Calculated properties

When Cd-site In (site 1 of 5) in Cd5ZnS5Te in P3m1, No. 156 (1 out of 20) is calculated with HSE06, the substitution energy is 1.18 eV. We ran HSE06 on S-site O (site 1 of 2) in MgCu2SiS3Se in Cm, No. 8 (1 out of 15) and found that its substitution energy is -1.82 eV. We ran rev-vdW-DF2 on Ga substituting for Sn (next to 3 Ge and 1 Sn) in Sn5SiGe6 in P1 (1 in 10) (remark: doubtful: it includes the strain energy of another functional's geometry) and found that its substitution energy is -0.14 eV. When Ge-site Al in LaAu3Ge in P1, No. 1 (1 out of 7) is calculated with PBEsol, the substitution energy is -0.46 eV. We ran PET-OMat-S (machine-learned potential) on Fe substituting for Ni (site 2 of 3) in Sr2Ni4Ga3Sn in C222 (1 in 12) and found that its substitution energy is 0.86 eV. We ran r2SCAN+rVV10 on Pb substituting for Ta in 1T-TaS2 in P-3m1 (1 in 18) and found that its substitution energy is 3.74 eV. We ran PET-MAD-S 1.6 (machine-learned potential) on Br substituting for Te (next to 3 Mo) in WMoTe4 in P-6m2 (1 in 16) (remark: doubtful: it includes the strain energy of another functional's geometry) and found that its substitution energy is 0.25 eV. We ran LDA on S substituting for O in AgAlO2 in P63/mmc (1 in 16) (remark: doubtful: it includes the strain energy of another functional's geometry) and found that its substitution energy is 4.33 eV. We ran PBEsol on O-site S (4-fold site) in Rb2Li2ThO4 in C2/m, No. 12 (1 out of 16) and found that its substitution energy is 2.03 eV. When Ga-site Zn (site 3 of 3) in Y2Au3Ga4Al in C222, No. 21 (1 out of 12) is calculated with HSE06, the substitution energy is 0.44 eV. We ran MACE-MPA-0 (machine-learned potential) on Zr-site Lu (6-fold site) in hexagonal ZrO (1 out of 18) and found that its substitution energy is -1.71 eV. We ran PET-OMat-S (machine-learned potential) on Se substituting for Te in Sc3As2Te in P63/mmc (1 in 8) and found that its substitution energy is -0.67 eV. When Se-site I (6-fold site) in Bi3Se4 in R-3m, No. 166 (1 out of 16) is calculated with HSE06+D3(BJ), the substitution energy is 0.89 eV. When Ga-site Sn in In2Ga2P3As in Fmm2, No. 42 (1 out of 8) is calculated with PBEsol (remark: doubtful), the substitution energy is 1.23 eV. When Pt-site Au (site 3 of 4) in HfPt9Zn2 in P4/mmm, No. 123 (1 out of 18) is calculated with r2SCAN+rVV10, the substitution energy is 0.32 eV. We ran PET-OMAD-S (machine-learned potential) on Ge substituting for Ga in Sc4RuCu2Ga in R-3m (1 in 4) and found that its substitution energy is -0.47 eV. When Ge-site As in Ba5Ge2Bi in Fmmm, No. 69 (1 out of 8) is calculated with PET-OMat-S (machine-learned potential), the substitution energy is -1.11 eV. When O-site N (1-fold site) in BaH5O3Br in P4/nmm, No. 129 (1 out of 12) is calculated with HSE06+D3(BJ) (remark: doubtful: it includes the strain energy of another functional's geometry), the substitution energy is 4.90 eV. When Al-site Pb (site 3 of 4) in GaAlP2 in P3m1, No. 156 (1 out of 16) is calculated with LDA (remark: doubtful: it includes the strain energy of another functional's geometry), the substitution energy is 2.62 eV. We ran r2SCAN on Te-site S in HgZn3Se3Te in P3m1, No. 156 (1 out of 4) and found that its substitution energy is -0.76 eV. We ran PBEsol on Nb-site W in TiNb2Mo in Fm-3m, No. 225 (1 out of 32) and found that its substitution energy is -0.06 eV. We ran PBEsol on S-site Sb (site 3 of 4) in Cd6ZnS4Se3 in R3m, No. 160 (1 out of 12) (remark: doubtful: it relaxed to a cell whose proportions differ from the given one's by over 8%) and found that its substitution energy is 2.57 eV. When Zr-site Ta (14-fold site) in Zr6FeSb2 in P31m, No. 157 (1 out of 18) is calculated with LDA (remark: doubtful: it includes the strain energy of another functional's geometry), the substitution energy is 0.45 eV. We ran PBEsol on Cu-site Li in ZrAuCu in P-6m2, No. 187 (1 out of 12) and found that its substitution energy is 0.15 eV. When Al-site Sn in Mo5RuAgAl in Pmm2, No. 25 (1 out of 4) is calculated with PBEsol, the substitution energy is 1.06 eV. When F substituting for O (site 2 of 3) in GeS2O8 in C2/m (1 in 24) is calculated with rVV10, the substitution energy is 0.22 eV. We ran WC on Rb substituting for K in KAg2 in P63/mmc (1 in 12) (remark: doubtful: it includes the strain energy of another functional's geometry) and found that its substitution energy is 0.17 eV. We ran HSE06 on In-site Si in Sc3In2AlN6 in P2/m, No. 10 (1 out of 4) (remark: doubtful: it includes the strain energy of another functional's geometry) and found that its substitution energy is -0.48 eV. When Pt substituting for Zn in rock-salt ZnO in Fm-3m (1 in 27) is calculated with HSE06, the substitution energy is 3.99 eV. We ran PBEsol on S-site Bi (next to 4 Ag and 2 Y) in CaYAgS3 in C2/m, No. 12 (1 out of 18) and found that its substitution energy is 2.59 eV. When Ti substituting for V in VW in Pm-3m (1 in 16) is calculated with PET-OMat-S (machine-learned potential), the substitution energy is 0.38 eV. We ran MACE-MPA-0 (machine-learned potential) on Sb-site Hg (site 1 of 3) in BiSb3S6 in P2_1/m, No. 11 (1 out of 12) and found that its substitution energy is 0.50 eV.